Simulation summary

When tetragonal BaNi2As2 [I4/mmm] is calculated with MACE-MPA-0 (machine-learned potential), the volume per atom is 20.2 Å³ per atom.
We ran PET-OMat-S (machine-learned potential) on Zr$_2$HfLa$_4$O$_{12}$ [R$\bar{3}$] (+2% [11$\bar{2}$0] uniaxial strain) and found that its volume per atom is 14.1 Å³ per atom.
When TaYLi$_4$O$_6$ [C2] (+2.4% [100] uniaxial strain) is calculated with PBEsol, the volume per atom is 10.3 Å³ per atom.
We ran PBE on Co$_4$Mn$_3$Lu$_2$ [R$\bar{3}$m] and found that its volume per atom is 14.0 Å³ per atom.
When Rb4HfSe4 [P-43m] is calculated with PBEsol, the volume per atom is 36.7 Å³ per atom.
When Ga$_3$ScO$_6$ [Cm] is calculated with GFN1-xTB (tight binding), the volume per atom is 10.8 Å³ per atom.
We ran PBE on Ti4C3N [R-3m] (-1.5% biaxial strain in the (0001) plane) and found that its volume per atom is 9.8 Å³ per atom.
We ran PBE+D3(BJ) on MoSnSSe$_3$ [P3m1] and found that its volume per atom is 21.4 Å³ per atom.
When Ag$_6$Mo [Fm$\bar{3}$m] (-0.5% [111] uniaxial strain) is calculated with PBEsol, the volume per atom is 18.6 Å³ per atom.
We ran PBEsol on NbSc$_2$PbO$_6$ [R32] and found that its volume per atom is 12.7 Å³ per atom.
When Ni$_3$Si$_5$Sb [P3m1] is calculated with PBEsol, the volume per atom is 14.6 Å³ per atom.
When Ca2CuFeO4 [P4/mmm] is calculated with PBE+rVV10L, the volume per atom is 12.0 Å³ per atom.
We ran LDA on tin carbide [P6$_3$/mmc] and found that its volume per atom is 22.7 Å³ per atom.
When Hg$_7$S$_4$Se$_3$ [R3m] is calculated with PET-OMAD-S+D3(BJ) (machine-learned potential), the volume per atom is 25.9 Å³ per atom.
We ran PET-OMat-S (machine-learned potential) on SnSi$_2$O$_6$ [C222] (under biaxial strain of +4.5% in the (001) plane) and found that its volume per atom is 16.9 Å³ per atom.
We ran GFN1-xTB (tight binding) on niobium disulfide [R3m] (at 8 GPa) and found that its volume per atom is 14.4 Å³ per atom.